{"formula": "clean Cu(111) surface", "case": "tricarbonyl(trimethylenemethane)ruthenium adsorbed on a full inhibitor layer of 1,2,4-triazole (bound by triazole → C2H2N3* + ½ H2; 5.4 per nm²), less one molecule per cell,, 1.48 nm² cell, gas at 10 Pa", "xc": "transition-state theory on r2SCAN+rVV10", "remark": "not checked against measurements; the inhibitors move aside, over an unknown barrier; with estimated vibrations", "log₁₀ of the equilibrium fractional surface coverage of the undissociated molecule at 250 °C, reactions excluded": -8.6}
{"formula": "OH-terminated disordered RuO2 layer on Ru(0001) at 3.8 OH/nm², modelling native ruthenium oxide", "case": "reaction MoO2Br2 → MoO2Br* + Br*, 1.57 nm² cell", "xc": "RPBE//r2SCAN+rVV10", "remark": "r2SCAN+rVV10 missed its lab check on barriers; its electronic state is in doubt; one patch of a glass that a learned potential made; the saddle may be that of another motion", "transition-state energy referenced to the reactants at infinite separation [eV]": 0.75}
{"formula": "OH-terminated amorphous HfO2 (6.7 OH nm⁻²)", "case": "reaction Hf(NMe2)4 → HfC8H24N4(H)* (in which the surface's O-H bond parts, with what it took from the surface in brackets; Hf(NMe2)4 = tetrakis(dimethylamido)hafnium) at a full inhibitor layer of benzotriazole (bound by benzotriazole + OH* → C6H4N3* + H2O; 4.2 per nm²), less one molecule per cell,, 1.19 nm² cell, gas at 10 Pa", "xc": "transition-state theory on r2SCAN+rVV10", "remark": "not checked against measurements; a higher saddle may lie on the way; an unconfirmed saddle; one patch of a glass that a learned potential made; with estimated vibrations", "log10 of the prefactor of the reaction from the adsorbed state in s⁻¹ at 250 °C": 9.8}
{"formula": "OH-terminated amorphous Al2O3 (7.2 OH nm⁻²)", "case": "bis(acetylacetonato)dioxomolybdenum adsorbed on a full inhibitor layer of acetic acid (bound by AcOH + OH* → C2H3O2* + H2O; 5.4 per nm²), less one molecule per cell,, 1.11 nm² cell", "xc": "transition-state theory on r2SCAN+rVV10", "remark": "not checked against measurements; one patch of a glass that a learned potential made; the reference layer relaxed to a lower form; the slab has a lower form; with estimated vibrations", "activation energy of non-dissociative desorption at 250 °C (Arrhenius) [eV]": 1.09, "log10 of the pre-exponential factor for molecular desorption in s⁻¹ at 250 °C": 18.6, "log10 of the molecular desorption rate constant in s⁻¹ at 150 °C": 5.6, "log10 of the molecular desorption rate constant in s⁻¹ at 250 °C": 8.1, "log10 of the molecular desorption rate constant in s⁻¹ at 350 °C": 9.8}
{"formula": "OH-terminated amorphous SiO2 (4.1 OH nm⁻²)", "case": "Co(CO)3(NO) adsorbed, 1.45 nm² cell", "xc": "ωB97M-V//r2SCAN+rVV10", "remark": "not checked against measurements; its electronic state is in doubt; one patch of a glass that a learned potential made; the slab has a lower form", "adsorption energy of the intact molecule, negative when bound [eV]": -0.69}
{"formula": "TiN(100) (clean surface)", "case": "bis(ethylcyclopentadienyl)ruthenium adsorbed on a full inhibitor layer of 1,3-diisopropylimidazol-2-ylidene (bound by IiPr → C9H15N2* + ½ H2; 1.7 per nm²), 1.78 nm² cell", "xc": "optB88-vdW//r2SCAN+rVV10", "remark": "not checked against measurements", "adsorption energy of the intact molecule, negative when bound [eV]": -1.16}
{"formula": "amorphous MoO3 with 4.1 OH per nm² (a model of molybdenum's native oxide)", "case": "(1,3-cyclohexadiene)(p-cymene)ruthenium adsorbed, 1.46 nm² cell", "xc": "transition-state theory on HSE06-D3(BJ)//r2SCAN+rVV10", "remark": "not checked against measurements; one patch of a glass that a learned potential made", "activation energy of non-dissociative desorption at 250 °C (Arrhenius) [eV]": 1.62, "log10 of the molecular desorption rate constant in s⁻¹ at 150 °C": -0.6, "log10 of the molecular desorption rate constant in s⁻¹ at 250 °C": 3.1, "log10 of the molecular desorption rate constant in s⁻¹ at 350 °C": 5.6, "log10 of the molecular desorption rate constant in s⁻¹ at 450 °C": 7.4}
{"formula": "bare Pt(111)", "case": "reaction Ru(EtCp)(NC4H4) → C11H12NRu* + H* (by C-H scission; Ru(EtCp)(NC4H4) = (ethylcyclopentadienyl)(pyrrolyl)ruthenium), 1.07 nm² cell, gas at 10 Pa", "xc": "transition-state theory on rev-vdW-DF2//r2SCAN+rVV10", "remark": "this method missed its lab check on sticking probabilities; a lower, reacted state exists; its electronic state is in doubt", "log10(k/s⁻¹) from the adsorbed state at 250 °C": 12.3, "log10 of the reverse rate constant in s⁻¹ at 250 °C": 6.1, "lg of the reactive collision probability at the surface at 250 °C": 0.0}